{"formula": "α-cristobalite SiO2(101) with 4.9 Si-CH3 per nm²", "case": "band of the antisymmetric C-H stretch of CH3 bonded to Si (16 modes per cell), 1.6 nm² cell", "xc": "DFT-PBEsol", "remark": "not checked against measurements", "surface-normal component of the infrared intensity per cell [km/mol]": 0.6}
{"formula": "isolated Ir adatom on Ru(0001) under 3% biaxial tensile strain", "xc": "r²SCAN+rVV10", "shortest distance to an Ru atom at the transition state of the lowest-barrier hop [Å]": 2.34, "adatom height at the transition state of the easiest hop, relative to the clean surface's outermost atom [Å]": 1.69, "Bader charge at the saddle point of the lowest-barrier hop [e]": -0.38, "magnitude of the adatom's Hirshfeld magnetic moment (spin only) at the easiest hop's transition state [μB]": 0.91}
{"formula": "amorphous In-Ga oxide (In:Ga = 1:1)", "case": "O atom (bonded to 2 In and 1 Ga; 2.43 Å from the defect) at an O vacancy holding one H (charge +1; as H on metal; the missing O was bonded to 2 In and 1 Ga; nearest metals Ga at 1.7 Å, In at 2.1 Å, In at 2.8 Å, Ga at 3.1 Å and Ga at 3.2 Å)", "xc": "DFT-r2SCAN", "remark": "such values missed their lab check; a learned potential made the glass", "NQCC C_Q for ¹⁷O [MHz]": 6.28, "quadrupolar asymmetry parameter ηQ": 0.26}
{"formula": "HfSiO4", "sg": "I41/amd", "case": "vacancy of O next to a vacancy of Si, charge -3, spin 1/2, about Cs symmetry, nucleus: O with 1 Si at 1.62 Å and 2 Hf at 2.14 to 2.24 Å, 2.14 Å from the atom with the most spin", "xc": "r²SCAN on HSE06 geometries", "remark": "in a test radical the isotropic part was over 25% off the all-electron value", "isotropic hyperfine interaction with the oxygen-17 nucleus [MHz]": -39.0, "¹⁷O dipolar hyperfine coupling T (A∥ = a_iso + 2T) [MHz]": -1.73}
{"formula": "Si dangling bond (backed by three O) with As in place of the Si near the interface of SiO2 on Si(001)", "case": "depth in a-SiO2 = 3.1 Å, relative to interface 1", "xc": "DFT-HSE06", "remark": "one site in one model", "integrated spin density in charge state 0 [μB]": 0.00, "nearest-neighbour distance of the As atom (As–O), q = 0 [Å]": 1.754, "IAO charge of the As atom, charge state 0 [e]": 1.36}
{"formula": "amorphous InGaZnO4", "case": "Zn atom (with a share of the trapped electrons; neighbours O at 2.08, 2.15, 2.22 and 2.23 Å; nearest metal In at 2.56 Å; 4.61 Å from the defect) at interstitial H (charge -1; as a hydroxyl; nearest metals Ga at 2.3 Å, In at 2.4 Å, Ga at 2.4 Å, Ga at 2.6 Å and In at 3.0 Å)", "xc": "DFT-r2SCAN", "remark": "a learned potential made the glass; metals trap two of the electrons, and in HSE06 such forms are almost never as stable as charge +1; includes a lasting rearrangement of the glass", "gain ΔNs in sphere-integrated s-state occupation, referenced to the same atom in the defect-free system": 0.07}
{"formula": "the product complex of the gas-phase ligand exchange InCl3 + Zn(C2H5)2 → In(C2H5)Cl2 + Zn(C2H5)Cl", "case": "singlet", "xc": "r²SCAN-D4//ωB97X-D3(BJ)", "remark": "not checked against measurements", "relative enthalpy ΔH at 298 K (isolated reactants taken as zero) [kJ/mol]": -175.3}
{"formula": "Al2 Au1", "sg": "No. 225", "case": "Cl bound to the Al vacancy, Cl coordinated by 4 Au and 6 Al, vacancy formation energy included, Cl from HCl releasing H2, removed Al referenced to elemental Al", "xc": "r²SCAN+rVV10 on rescaled r²SCAN geometries", "remark": "not checked against measurements", "heat of solution without zero-point correction [eV]": 2.74, "solution energy including r2SCAN zero-point energy [eV]": 2.72}
{"formula": "Sc-substituted wurtzite AlN (16.7% cation-site substitution)", "case": "(0001) film, -3% biaxial strain, one Al40Sc8N48 SQS", "xc": "r²SCAN+rVV10", "remark": "this method missed its lab check", "electromechanical coupling factor kt² [%]": 4.3}
{"formula": "zinc-blende InP", "sg": "F-43m", "case": "Sb on In's site, charge +2, no free-carrier scattering, 1e20 defects/cm³", "xc": "PBEsol (partly with r²SCAN force constants) + T-matrix and Boltzmann transport", "remark": "the same calculation in r2SCAN missed its lab check on dopants that give free carriers; the defect's scattering is probably a little low", "⟨τph-def⁻¹⟩ at 0.5 THz [ns⁻¹]": 0.0075, "⟨τph-def⁻¹⟩ at 1 THz [ns⁻¹]": 0.16, "⟨τph-def⁻¹⟩ at 1.5 THz [ns⁻¹]": 8.2, "⟨τph-def⁻¹⟩ at 2 THz [ns⁻¹]": 47, "⟨τph-def⁻¹⟩ at 3 THz [ns⁻¹]": 15}
{"formula": "Se3 Ta2", "sg": "No. 11", "case": "DFT-r2SCAN optimised structure, b0 < a0 < c0", "xc": "DFT-r2SCAN", "vF (Fermi-surface average) [×10⁵ m/s]": 3.25}
{"formula": "clean monoclinic HfO2(001)", "case": "ordered monolayer of the amine C6H7N (R-NH2 → RNH2*, R = phenyl), molecules packed at 2.53 per nm², 2 to a cell", "xc": "rev-vdW-DF2", "remark": "this kind of calculation missed its lab check; includes a rearrangement of the surface", "d_SAM (top uncoated-surface atom to top adsorbate atom, excl. H) [Å]": 4.3}
{"formula": "Al1 Pt1", "sg": "No. 198", "case": "Al interstitial", "xc": "DFT-PBEsol", "remark": "not checked against measurements; its lowest form is Al on Pt's site plus Pt interstitial", "defect formation energy (effective), E_f^eff, for the on-stoichiometry crystal at 300 °C [eV]": 4.66, "association energy (> 0 is attractive) for Al on Pt's site and Pt interstitial [eV]": 1.78}
{"formula": "Mg1 O1", "case": "N on the O site, uncharged, spin moment 1 μB per defect, 1e20 defects per cm³", "xc": "HSE06 (partly with r²SCAN force constants) + T-matrix and Boltzmann transport", "remark": "the same calculation in r2SCAN missed its lab check; leaves out scattering by the defect's spin or reorientation; the change in the bonds probably reaches beyond the atoms calculated", "phonon thermal conductivity at 300 K with mean free paths limited to 20 nm by boundary scattering [W/m·K]": 18.0, "phonon thermal conductivity at 300 K with mean free paths limited to 100 nm by boundary scattering [W/m·K]": 28.3, "phonon thermal conductivity at 300 K with mean free paths limited to 1000 nm by boundary scattering [W/m·K]": 37.6}
{"formula": "L12 Al3Sc", "sg": "Pm-3m", "case": "Re on Sc's site", "xc": "DFT-PBEsol", "remark": "not checked against measurements", "isotropic elastic dipole (positive for lattice expansion) [eV]": -6.1}
{"formula": "H(ads) on Mo(110) predosed with H to 11.4 atoms per nm²", "case": "lateral cell area: 1.75 nm²", "xc": "RPBE//rev-vdW-DF2", "remark": "the same calculation in rev-vdW-DF2 missed its lab check on clean surfaces; the clean surface's cell may differ in width", "weakening of adsorption relative to the clean surface (positive if weaker) [eV]": 0.00}
{"formula": "gaseous [InF3]2", "case": "name: indium trifluoride dimer", "xc": "binary-encounter-Bethe (BEB) theory on Hartree-Fock orbitals with an ωB97M-V threshold", "remark": "not checked against measurements; its ionization threshold is unsure", "15 eV total electron ionisation (EI) cross-section [Å²]": 0.0717, "20 eV total electron ionisation (EI) cross-section [Å²]": 1.14, "30 eV total electron ionisation (EI) cross-section [Å²]": 4.37, "50 eV total electron ionisation (EI) cross-section [Å²]": 8.64, "70 eV total electron ionisation (EI) cross-section [Å²]": 10.7, "100 eV total electron ionisation (EI) cross-section [Å²]": 11.9}
{"formula": "perovskite LaAlO3", "case": "(001) film at 0% biaxial strain, space group C2/c, pseudocubic axes a ≤ b", "xc": "PBEsol on r²SCAN+rVV10 geometries", "remark": "not checked against measurements; its symmetry isn't settled", "average a-axis dynamical effective charge of oxygen [e]": -2.45, "average Born dynamical charge of O along b [e]": -2.45, "average c-axis Born charge of oxygen [e]": -2.46}
{"formula": "beta-Si3N4", "sg": "No. 176", "case": "Pt on the Si site, spin magnetic moments of 1 and 0 μB in charge states -3 and -4, respectively", "xc": "DD-r²SCAN", "remark": "an unsure charge correction", "(3−/4−) defect level above the top of the valence band [eV]": 4.95, "(3−/4−) defect level below the bottom of the conduction band [eV]": 2.00}
{"formula": "O3 adsorbed on bare α-Al2O3(0001)", "case": "coverage 0.73 per nm², intact", "xc": "ωB97M-V//r²SCAN+rVV10", "ΔE_ads (negative means binding) [eV]": -0.59}
{"formula": "gas-phase dissociative electron attachment e⁻ + TiCp(OH)2 → Ti(OH)2 + Cp⁻", "xc": "B2GP-PLYP-D3(BJ)//ωB97X-D3(BJ)", "remark": "not checked against measurements", "thermochemical onset at 0 K [eV]": 2.22}
{"formula": "aqueous species Fe(NH3)4(H2O)2³⁺", "case": "octahedral structure, 2S + 1 = 6", "xc": "ωB97M-V/SMD//B3LYP-D4 with no outer waters", "highest occupied orbital eigenvalue εH [eV]": -10.913, "orbital energy of the possibly diffuse LUMO [eV]": -2.064, "solvation energy ΔE_solv in implicit solvent [kJ/mol]": -1832.4, "dipole moment about the center of mass [D]": 1.65}
{"formula": "tausonite (SrTiO3)", "case": "Co on the Ti site", "xc": "DFT-HSE06", "minimum Co–O interatomic distance in charge state +3 [Å]": 1.71, "off-centre displacement of the Co atom at charge +3 [Å]": 0.30, "minimum Co–O interatomic distance in charge state +2 [Å]": 1.76, "off-centre displacement of the Co atom at charge +2 [Å]": 0.05, "minimum Co–O interatomic distance in charge state +1 [Å]": 1.75, "off-centre displacement of the Co atom at charge +1 [Å]": 0.00}
{"formula": "the gas-phase reaction GaMe2(OiPr) + H2O → GaMe(OH)(OiPr) + CH4", "xc": "CCSD(T)//PBE0-D3(BJ)", "remark": "not checked against measurements", "ΔrH(298 K) [kJ/mol]": -71.0}